Simulation summary

InGaCuO4 (space group R3m, rhombohedral) (uniaxial strain ε = +1.5% along [11-20]) was studied in r2SCAN+D4, where its density of electronic states g(E) within roughly 0.2 eV on either side of the Fermi level equals 0.121 states/eV per atom, its spin polarisation in the vicinity of the Fermi level equals -92.97 % and its highest spin magnetic moment among all atomic sites equals 0.673 μ_B.